DFT results

At the DFT (PBE) level, zirconium replacing yttrium (ZrY) (site 3 of 3) in GaAl<sub>2</sub>In<sub>2</sub>Y<sub>3</sub>N<sub>8</sub> [Cm, monoclinic] (substituted fraction x = 1/6) (remark: doubtful: it includes the strain energy of another functional's geometry) shows a substitution energy E<sub>sub</sub> of -0.08 eV.